{"compound": "wurtzite ZnTe", "system": "(11-20) surface, 8.6 Å thick layer", "lab value": "ZnTe (phase not stated): ionisation energy = 5.76 eV (photothreshold)", "method": "PBE", "ionization potential [eV]": 5.32}
{"compound": "ZnGeN2", "space_group": "No. 160", "system": "(11-20) surface, 9.7 Å thick layer", "method": "HSE06+D3(BJ)", "ionization potential [eV]": 6.07}